Calculated properties

beta-NiMn, uniaxial strain ∥ [110]: -0.8% | rSCAN | net magnetic moment: 2.4 μB/atom
cubic intermetallic Ti2PdAu (Fm-3m, cubic), in the Sc2PdAu lattice | rSCAN | net magnetic moment: 0.7 μB/atom
NaMoCl6 (R-3), +2% uniaxial strain along [0001] | r²SCAN | net magnetic moment: 0.1 μB/atom
NiWO4 (P2/c), +2% biaxial strain in the (001) plane, other dimensions held | PBEsol0 (remark: not the ground state) | net magnetic moment: 0.3 μB/atom